DFT-LDA predicts that WAlCrN3 in R32 has a ΔH_f of -0.88 eV/atom.

DFT (PBEsol) predicts that CaHgBiF in P4/nmm, No. 129 has a ΔH_f of -1.52 eV/atom.

PBE+D4 gives MgCdZn₂O₄ in P3m1, No. 156 (remark: doubtful: it includes the strain energy of another functional's geometry) a ΔH_f of -1.64 eV/atom.

SevenNet-0 (machine-learned potential) predicts that In3ScO6 in R3 has a ΔH_f of -2.07 eV/atom.

PBE+D3(BJ) predicts that GaSb (gallium antimonide) in Fm-3m, No. 225 has a ΔH_f of 0.02 eV/atom. Measurements on GaSb (F-43m) find a formation enthalpy of -43.9 kJ/mol (298 K).

SevenNet-0 (machine-learned potential) predicts that MgZnGe₂O₆ in R3, No. 146 has a ΔH_f of -1.88 eV/atom.

r2SCAN meta-GGA gives WMo3Te8 in Imm2 (remark: doubtful: it includes the strain energy of another functional's geometry) a ΔH_f of -0.25 eV/atom.

DFT (PBE) predicts that InGaO₃ in P6₃/mmc, No. 194 has a ΔH_f of -1.69 eV/atom.

DFT (PBE) predicts that NaAu4Sb2 in R-3m has a ΔH_f of -0.13 eV/atom.

PW91 gives InMnO₃ in P6₃/mmc, No. 194 a ΔH_f of -1.71 eV/atom.

DFT (PBE) gives Pt₂Cu₂InAl in P-6m2, No. 187 a ΔH_f of -0.37 eV/atom.

WC gives Nb₂CO in P3m1, No. 156 (remark: doubtful: it includes the strain energy of another functional's geometry) a ΔH_f of -0.86 eV/atom.